## Rh$_{2}$PtAl in I-4m2, No. 119, Al$_\text{Pt}^{0}$ center, 32-site supercell, all Δμ = 0 relative to the elemental phases
SevenNet-0 (machine-learned potential) results
E$_{f}$: -1.50 eV

## Ge$_{6}$SSe$_{4}$Te in P3m1, No. 156, S$_\text{Se}^{0}$ center (site 2 of 4), 36-site supercell, all Δμ = 0 relative to the elemental phases
SevenNet-l3i5 (machine-learned potential) results
E$_{f}$: 0.04 eV

## ordered Hf$_{0.25}$Zr$_{0.75}$Se$_{2}$ in R-3m, No. 166, two-dimensional structure, thickness of 3 layers
GAM results
harmonic mean of the directional hole effective masses: 0.190 m_0

## Ti$_{4}$Co$_{7}$Ge$_{6}$ in Im-3m, No. 229, Sn$_\text{Co}$ center (6-fold site), substitution level 1/14
DFT (PBEsol) results
a: 7.686 Å
average bond length at the dopant site (6 nearest neighbors): 2.576 Å
atomic volume change ΔΩ/Ω$_{0}$: 5.090 %

## (100) BaIrNiAs$_{2}$ surface in I-4m2, No. 119, film thickness 4.0 Å
PBEsol+DMFT results
maximum long-time d-shell magnetic moment in the paramagnetic phase: 0.068 μB
maximum short-time (τ = 0) d-shell moment: 0.989 μB
quasiparticle mass enhancement 1/Z: 1.072

## PuSF in P4/nmm, No. 129
hybrid DFT (HSE06) results
remark: doubtful
calculated energy gap: 1.34 eV

## (0001) Co surface in P6/mmm, No. 191, film thickness 10.4 Å
PET-OMat-S (machine-learned potential) results
E$_{surf}$: 2.26 J/m^2
experiment: Co (phase not stated): mean surface energy = 2.282 J/m² (high temperature, printed temperature unit doubtful)

## (010) alpha-OsP$_{4}$ surface, film thickness 14.0 Å
HISS results
valence band maximum below the vacuum level: 6.12 eV

## CsRbHgTe in F-43m, No. 216, v$_\text{Hg}^{0}$ center, calculated in a cell of 32 atoms
DFT (r2SCAN) results
calculated widest band gap in the vicinity of the Fermi level: 2.230 eV
calculated energy gap between occupied and unoccupied states: 2.230 eV

## Sn3Ge2Se10 in C2/m, sheet, 1 layer
DFT (r2SCAN) results
E$_{vac}$ − E$_{CBM}$: 5.57 eV

## In6ReSe7 in P1, middle pair
rVV10 results
energy change ΔE on forming the pair from isolated defects: -0.379 eV

## LiO$_{8}$ in P-1, No. 2, Mg$_\text{Li}$ center, substitution level 1/4
r2SCAN+D3(BJ) results
remark: doubtful: a missing or small moment may come from starting with too little spin, or none
DOS within ~0.4 eV of E$_{F}$: 0.310 states/eV per atom

## La$_{3}$CuO$_{6}$ in Cmc2$_{1}$, No. 36, v$_\text{O}^{0}$ center (site 2 of 4), calculated in a cell of 40 atoms
revPBE0 results
remark: doubtful
calculated widest band gap in the vicinity of the Fermi level: 2.696 eV

## Ti$_{2}$Rh in Cmcm, No. 63, v$_\text{Ti}^{0}$ center (next to 6 Rh and 8 Ti), calculated in a cell of 36 atoms
DFT (r2SCAN) results
average outward displacement of the defect's nearest neighbors: -0.013 Å
maximum host-atom displacement Δr$_{max}$: 0.117 Å

## ordered Sn$_{0.25}$Ge$_{0.75}$ in P2/m, No. 10
MS-B86bl results
remark: doubtful: it includes the strain energy of another functional's geometry
heat of formation: 0.07 eV atom⁻¹

## chalcopyrite-type ZnSnSb$_{2}$, vanadium atom occupying a Sn lattice site, substitution level 1/8
DFT (r2SCAN) results
average bond length at the dopant site (4 nearest neighbors): 2.686 Å
atomic volume change ΔΩ/Ω$_{0}$: -1.299 %

## In$_{3}$Ga$_{2}$AlAs$_{6}$ in Pmm2, No. 25, Al$_\text{Ga}^{0}$ center, 24-site supercell, all Δμ = 0 relative to the elemental phases
r2SCAN+SOC results
remark: doubtful: it includes the strain energy of another functional's geometry
E$_{f}$: -0.39 eV

## ZrAuInSn in Pmmm, No. 47
DFT (r2SCAN) results
a: 4.165 Å
unit cell dimension b: 4.366 Å
lattice parameter c: 4.586 Å

## (010) TiVO$_{4}$ surface in Pmc2$_{1}$, No. 26, film thickness 8.7 Å
DFT (r2SCAN) results
E$_{surf}$: 1.50 J/m^2

## AgBO2 in I-42d, (110) surface, 11.5 Å film
revTPSS results
valence band maximum below the vacuum level: 5.56 eV

## BiNO$_{4}$ in Aem2, No. 39
r2SCAN+D3(BJ) results
atomic volume: 13.2 Å^3/atom

## TiMoSeTe3 in P-1, neutral Se vacancy, 24-atom cell
DFT (r2SCAN) results
remark: doubtful: the average over energy may be far from the value at the Fermi level itself, and can even change the other way
DOS within ~0.4 eV of E$_{F}$: 0.476 states/eV per atom

## Ti$_{8}$ZnSb$_{2}$ in P-1, No. 2, v$_\text{Ti}^{0}$ center (site 2 of 4), 33-site supercell, all Δμ = 0 relative to the elemental phases
DFT (r2SCAN) results
E$_{f}$: 1.62 eV

## Ga$_{3}$BNP$_{3}$ in Amm2, No. 38, Ga$_\text{B}^{0}$ center, calculated in a cell of 48 atoms
hybrid DFT (HSE06) results
calculated widest band gap in the vicinity of the Fermi level: 0.499 eV
calculated energy gap between occupied and unoccupied states: 0.499 eV